First-principles data

compound  symmetry  case  functional  remark  ΔEf [eV]
Al5Rh6Hf  C2/m  neutral Hf antisite on the Al site (Hf_{Al}) (site 2 of 3), 36-atom cell, from the pure elements  HSE06  doubtful: it includes the strain energy of another functional's geometry  0.97
SnGeSSe  Pm  neutral Sn vacancy (V_{Sn}) (site 3 of 4), 32-atom cell, from the pure elements  HSE06  doubtful: it includes the strain energy of another functional's geometry  2.43
In7P3As4  Imm2  neutral H interstitial (H_{i}), 28-atom cell, from the pure elements  MS-B86bl  doubtful: it includes the strain energy of another functional's geometry  1.63
Ni4CoSi10  C2/m  neutral Co antisite on the Si site (Co_{Si}) (site 3 of 5), 45-atom cell, from the pure elements  r2SCAN  -  0.62
PdAgO2  P2/m  neutral Pd vacancy (4-fold site), 24-atom cell, from the pure elements  PET-MAD-S 1.6 (machine-learned potential)  -  2.79
Rh7Ta  Fm-3m  neutral Ta antisite on the Rh site (Ta_{Rh}) (next to 12 Rh), 32-atom cell, Rh-rich  MS-PBEl  doubtful: it includes the strain energy of another functional's geometry  -0.06
TlCdAsBr6  P312  neutral O interstitial, 27-atom cell, from the pure elements  PBEsol  -  0.09
CePdSb2  P4/nmm  neutral Pd-on-Sb antisite (8-fold site), 32-atom cell, from the pure elements  rev-vdW-DF2  doubtful: it includes the strain energy of another functional's geometry  0.39
ZnAg5Mg  P4/mmm  neutral Ag antisite on the Mg site (Ag_{Mg}), 28-atom cell, from the pure elements  PBEsol  -  0.66
Sn9Y2Mg  P4/mmm  neutral H interstitial (H_{i}), 24-atom cell, from the pure elements  r2SCAN  -  0.71
Ir6Ti2B  Fm-3m  neutral B vacancy (V_{B}), 36-atom cell, from the pure elements  LDA  doubtful: it includes the strain energy of another functional's geometry  0.49
AgCu4Zn8  C2/m  neutral H interstitial, 26-atom cell, from the pure elements  PET-OMat-S (machine-learned potential)  -  0.76
AgRuO3  Pmmm  neutral O vacancy (V_{O}) (4-fold site), 30-atom cell, from the pure elements  MACE-MPA-0 (machine-learned potential)  -  2.07
Na2GeO3  Cm  neutral Na vacancy (V_{Na}), 36-atom cell, from the pure elements  r2SCAN+rVV10  doubtful: it includes the strain energy of another functional's geometry  5.14
CaMgPO4F  C2/c  neutral P vacancy, 48-atom cell, from the pure elements  PBEsol  -  12.68
Pt3TaSe8  P-3m1  neutral Se vacancy (V_{Se}) (site 4 of 4), 36-atom cell, from the pure elements  PET-MAD-S 1.6 (machine-learned potential)  doubtful: it includes the strain energy of another functional's geometry  1.98
ordered Ge0.75Si0.25  R3m  neutral Ge vacancy (V_{Ge}) (site 4 of 6), 72-atom cell, Ge-rich  r2SCAN  doubtful  2.57
GaIn7As5Sb3  R3m  neutral In antisite on the As site (In_{As}) (site 2 of 5), 48-atom cell, from the pure elements  PBEsol  doubtful: it relaxed to a cell whose proportions differ from the given one's by over 8%  1.85
Ti4Nb3  P21/m  neutral Ti-on-Nb antisite (site 2 of 3), 28-atom cell, Nb-rich  PET-OMAD-S (machine-learned potential)  -  -0.05
CaNiPt3O8  R-3m  neutral O vacancy (next to 1 Ni and 2 Pt), 26-atom cell, from the pure elements  HSE06  -  2.72
BiLa2O2  I4/mmm  neutral Bi vacancy (V_{Bi}), 25-atom cell, from the pure elements  PBEsol  -  1.40
Sr2Pd4GeAs3  P-4m2  neutral Pd vacancy (site 1 of 3), 30-atom cell, from the pure elements  AM05  doubtful: it includes the strain energy of another functional's geometry  1.23
MgIr4Zn2Ga  P4/mmm  neutral Ga-on-Zn antisite (site 2 of 2), 32-atom cell, from the pure elements  HSE06  doubtful: it includes the strain energy of another functional's geometry  -1.23
ScZr2ZnN  P4/mmm  neutral Zr vacancy, 30-atom cell, from the pure elements  HSE06  doubtful: it includes the strain energy of another functional's geometry  2.32
BaGa2Si2  Cmcm  neutral O interstitial, 30-atom cell, from the pure elements  r2SCAN  -  -3.66
Bi2S3  P-1  neutral S vacancy (V_{S}) (6-fold site), 30-atom cell, Bi-rich  PBEsol  -  1.32
Ti10Si7  P-31m  neutral Si interstitial, 34-atom cell, Si-rich  PBEsol  -  -0.66
Ni3PdN  Cm  neutral Ni vacancy (V_{Ni}) (site 2 of 4), 30-atom cell, from the pure elements  PBEsol  -  1.49
Co9WNbTa  Amm2  neutral W antisite on the Co site (W_{Co}) (next to 8 Co, 2 Nb, 1 Ta and 1 W), 24-atom cell, from the pure elements  r2SCAN  -  1.35
Co3Sc2Si  P6_3/mmc  neutral Co antisite on the Sc site (Co_{Sc}), 36-atom cell, from the pure elements  r2SCAN+rVV10  doubtful: it includes the strain energy of another functional's geometry  0.90
Ta3TiMg3N8  R-3m  neutral N vacancy (V_{N}) (6-fold site), 30-atom cell, from the pure elements  PBEsol  -  3.59
Ti2CaSrN4  P4mm  neutral native Sr interstitial (Sr_{i}), 32-atom cell, from the pure elements  PBEsol  -  3.67